Measurements on Ti2O3 (β, R-3c) find a formation enthalpy of -1520.9 kJ/mol, or -3.1526 eV/atom (298 K). DFT-HSE06 gives Th2S3-type titanium(III) oxide in Pnma, No. 62 a heat of formation of -3.01 eV/atom.
HSE06 with spin-orbit coupling predicts that InSiSe3 in P-31m has a theoretical band gap E_g of 1.72 eV.
r²SCAN+rVV10 predicts that the (0 1 1) surface of barium pentatitanate (BaTi5O11) in P21/c, No. 14 has a VBM depth below vacuum of 7.38 eV.
DFT-r2SCAN gives Pd16ZnSi15 in Cm, No. 8 a heat of formation of -0.52 eV/atom.
DFT-r2SCAN gives the (010) surface of Sc3Ni2 in P-1 (no spin) a WF of 3.33 eV.
r²SCAN+U, scaled to measurement predicts that Ca2HfO4 in Pbam, No. 55 has a r²SCAN+U emission energy E_em of Mn²⁺ of 1.63 eV.
As measured, Ga2GeO5 (Pnnm) has a density of 4.98 g/cm³. DFT-HSE06 predicts that Ga2GeO5 in Cmcm, No. 63 has a theoretical minimum direct energy gap of 4.79 eV, a theoretical E_g (with SOC) of 4.57 eV, a volumetric mass density of 5.68 g/cm³ and a formation energy with respect to competing phases of 51 meV per atom.
r²SCAN+rVV10 gives the (0001) surface of Th2C in R-3m a WF of 3.65 eV.
G0W0 from r²SCAN (with r²SCAN's spin-orbit coupling added) gives CdSiN2 in Pna21, No. 33 a theoretical minimum direct band gap (G0W0+SOC) of 3.59 eV and a theoretical difference between the direct and fundamental band gaps (G0W0+SOC) of 0.56 eV.
Experiment gives In4Se3 (Pnnm) a band gap of 0.65 eV. DFT-HSE06 predicts that tetraindium triselenide (In4Se3) in Pnnm, No. 58 has a theoretical minimum direct energy gap of 0.61 eV and a theoretical E_g (with SOC) of 0.59 eV.
DFT-r2SCAN gives interstitial Au in IrN2 in P21/c (remark: may include the filling of a band, with the framework broken) a binding energy of a single interstitial Au atom of -11.97 eV.
DFT-HSE06 gives Ba3InN in P4/mbm, No. 127 a theoretical band gap E_g of 0.00 eV.
DFT-HSE06 gives Y16GeC7S8 in P-1 a volumetric mass density of 4.89 g/cm³ and a formation energy with respect to competing phases of 35 meV per atom.
DFT-r2SCAN predicts that the (10-14) surface of Mg2PdCu3 in R-3m has a γ_surf of 1.43 J/m^2.
DFT-r2SCAN gives the (1 1 1) surface of MgTiGa2 in P4/mmm, No. 123 a r²SCAN adsorption energy of OH of -1.647 eV.
r²SCAN+rVV10 predicts that the (0 1 1) surface of calcium thiosilicate (Ca2SiS4) in Pnma, No. 62 has a γ_surf of 0.74 J/m^2.